Relaxed structures from a DFT study of these cases:
- a 2-atom Cu cluster on α-cristobalite SiO2(101) with 2.4 OSiMe3 and 2.4 OH per nm²
- a single Cu adatom on α-cristobalite SiO2(101) with 2.4 OSiMe3 and 2.4 OH per nm²
- a 3-atom Cu cluster on α-cristobalite SiO2(101) with 2.4 OSiMe3 and 2.4 OH per nm²
- a 4-atom Cu cluster on α-cristobalite SiO2(101) with 2.4 OSiMe3 and 2.4 OH per nm²
- a 5-atom Cu cluster on α-cristobalite SiO2(101) with 2.4 OSiMe3 and 2.4 OH per nm²
- a 6-atom Cu cluster on α-cristobalite SiO2(101) with 2.4 OSiMe3 and 2.4 OH per nm²

They can include metastable forms and reference structures, such as a clean host or a free molecule. Learned potentials proposed many of the starting structures, and made any amorphous part.

A slab (C12Cu5H48O64Si36, net moment 1 μB), relaxed in rev-vdW-DF2 with the first 40 atoms held:
165
Lattice="12.8567 0 0 -2.0524 12.6918 0 0 0 30.6" pbc="T T F"
H 7.08 2.814 2
H 3.353 5.987 2
H -0.375 9.16 2
H 8.755 12.333 2
H 1.73 0.184 2.474
H 10.859 3.357 2.474
H 7.132 6.53 2.474
H 3.405 9.703 2.474
O 5.86 1.102 3.332
O 2.133 4.275 3.332
O 11.262 7.448 3.332
O 7.535 10.621 3.332
Si 6.589 2.542 3.355
Si 2.862 5.715 3.355
Si -0.866 8.888 3.355
Si 8.264 12.061 3.355
Si 2.254 0.294 3.843
O 9.266 0.518 3.774
Si 11.383 3.467 3.843
O 5.539 3.691 3.774
Si 7.656 6.64 3.843
O 1.812 6.864 3.774
Si 3.929 9.813 3.843
O 10.942 10.037 3.774
O 0 2.816 3.898
O 9.129 5.989 3.898
O 5.402 9.162 3.898
O 1.675 12.335 3.898
Si 5.232 0.017 4.345
O 2.383 1.84 4.29
Si 1.505 3.19 4.345
O 11.512 5.013 4.29
Si 10.634 6.363 4.345
O 7.785 8.186 4.29
Si 6.907 9.536 4.345
O 4.058 11.358 4.29
O 7.806 2.577 4.414
O 4.078 5.75 4.414
O 0.351 8.923 4.414
O 9.48 12.096 4.414
Si 1.66 8.068 4.84
Si 9.103 1.711 4.872
O 10.418 2.668 4.892
Si 5.374 4.881 4.869
O 6.685 5.843 4.891
O 2.96 9.032 4.89
Si 10.778 11.23 4.862
O -0.771 12.195 4.893
O 5.268 0.722 5.808
O 6.899 10.208 5.835
O 1.488 3.803 5.868
O 10.698 6.981 5.862
O 5.124 4.255 6.348
O 1.516 7.415 6.312
O 10.571 10.58 6.337
O 8.9 1.091 6.364
O 1.851 11.636 7.125
Si 4.648 0.384 7.264
O 9.376 5.223 7.259
O 5.717 8.396 7.289
Si 6.385 9.881 7.344
O 0.188 2.107 7.415
Si 0.969 3.537 7.386
Si 10.114 6.666 7.354
O 3.583 1.516 7.726
O 7.255 3.681 7.845
Si 5.782 4.36 7.837
Si 2.151 7.674 7.78
O 9.059 7.828 7.778
Si -1.649 10.73 7.827
Si 9.464 1.252 7.886
O -0.05 4.702 7.893
O -0.165 10.073 7.91
O 5.295 10.972 7.867
O 10.936 0.555 8.012
O 3.597 6.976 8.002
O 2.33 9.248 8.109
O 5.977 5.92 8.242
Si 1.356 10.546 8.229
O -1.502 12.307 8.196
O 9.651 2.812 8.289
Si 8.739 4.169 8.332
O 5.835 0.381 8.363
Si 12.471 0.924 8.365
O 2.195 3.582 8.45
Si 5.151 7.308 8.362
O 7.638 9.949 8.376
O 11.294 6.703 8.496
O 1.084 6.999 8.786
O 8.438 0.483 8.9
Si 3.471 2.662 8.88
O 4.811 3.589 8.897
Si -0.167 5.977 8.891
Si 8.901 9.039 8.855
O 10.247 9.962 8.884
Si 5.058 12.22 8.896
O 8.751 4.961 9.745
O 1.421 11.164 9.733
O 5.281 7.889 9.886
O 12.519 1.359 9.966
H 3.065 5.917 10.136
H 2.305 11.363 10.095
H 0.542 1.57 10.334
O 3.155 2.006 10.322
H 6.179 7.864 10.267
O 8.575 8.498 10.343
O 4.624 11.755 10.388
O -0.066 5.618 10.511
H 8.509 4.464 10.575
H 0.087 8.553 10.923
H 1.852 8.632 10.988
H 7.367 10.604 11.019
Cu 8.53 2.035 11.197
Cu 10.947 2.098 11.163
C 2.766 5.677 11.162
H 2.771 4.584 11.267
Cu 11.579 4.332 11.457
H 11.185 7.186 11.467
C 0.967 8.214 11.489
H 7.398 12.325 11.496
Si 1.086 6.346 11.604
H 4.477 8.981 11.74
H 11.123 10 11.744
H 3.53 6.09 11.842
H 9.658 11 11.838
C 7.038 11.316 11.786
Si 9.164 8.511 11.918
Si 5.188 11.385 11.938
H 0.594 11.995 11.884
Si 3.125 1.738 11.975
H 9.842 6.125 11.974
H 2.348 12.281 12.005
H 5.376 2.724 12.229
H 0.924 2.999 12.159
C 10.334 7.097 12.15
C 10.136 10.091 12.225
C 1.365 12.627 12.346
C 4.32 9.808 12.445
H 0.724 1.269 12.511
Cu 9.694 3.552 12.539
Cu 7.368 3.688 12.46
H 0.907 8.657 12.495
H 3.237 10.002 12.511
C 1.41 2.125 12.622
H 7.512 11.069 12.745
H 6.961 1.022 12.839
C 4.423 2.803 12.792
H 4.148 3.865 12.837
H 6.833 8.848 12.844
H 7.371 7.148 12.884
C 7.692 8.194 13.028
H 10.71 7.1 13.185
C 4.786 12.686 13.224
H 10.306 10.228 13.306
C 0.68 5.817 13.352
H 4.652 9.493 13.447
H 1.321 12.484 13.438
H 0.73 4.732 13.513
H 1.47 2.329 13.704
H -0.3 6.167 13.697
H 3.785 12.586 13.662
H 4.617 2.456 13.819
H 1.447 6.284 13.998
H 5.522 12.573 14.039
H 7.978 8.298 14.087
